Calculated properties

Experimentally, LiF (Fm-3m) has a static permittivity of 9.27 (293 K, at 1 MHz).
Q: What does LDA give for B1 LiF?
A: The static dielectric constant ε0 is 7.8.

Q: What does PBEsol give for Ba2H3NO6 (P-62m, no. 189) (under uniaxial strain of +2% in the [0001] direction)?
A: The static dielectric constant ε0 is 10.1.

Measurements on MgF2 (P42/mnm) find a static permittivity of 5.5.
Q: What does LDA give for rutile MgF2 (P4_2/mnm, no. 136)?
A: The static dielectric constant ε0 is 5.2.

Experimentally, unstrained ZnTe (zincblende, F-43m) has a static permittivity of 9.7 (300 K).
Q: What does PBE give for ZnTe (F-43m) (+2% biaxial strain in the (001) plane, other dimensions held) (remark: doubtful)?
A: The static dielectric constant ε0 is 13.0.